PBEsol on HSE06 geometries run on m-HfO2, Cu interstitial defect, charge 0, spin 1/2, about C1 symmetry, nucleus: Hf with 7 O at 2.04 to 2.29 Å, 4.29 Å from the atom with the most spin (remark: hardly checked against measurements for such a metal; this charge is never the stable one; the orbital term is left out, and may be large; the isotropic part lacks core polarization) finished: ¹⁷⁷Hf Fermi contact hyperfine interaction = 48.1 MHz, axial part (A∥ − A_iso)/2 of the ¹⁷⁷Hf hyperfine tensor = 1.40 MHz